First-principles data

| Formula | Space group | Case | Theory | μn (photodiode) [cm2/V·s] | μp in the photodiode [cm2/V·s] |
|---|---|---|---|---|---|
| Al₈Ga₇BiAg₁₆Se₃₂ | I-4, No. 82 | wavelength: 800, thickness: 1000, diameter: 30, bias: 2, gap: own, bands: semilocal | AMSET (on r2SCAN's bands) | 229.1 | 8.8 |
| Mo₃MgS₄ | P-1, No. 2 | wavelength: 365, thickness: 1000, diameter: 30, bias: 2, gap: HSE06, bands: semilocal | AMSET (on r2SCAN's bands) | 32.8 | 14.0 |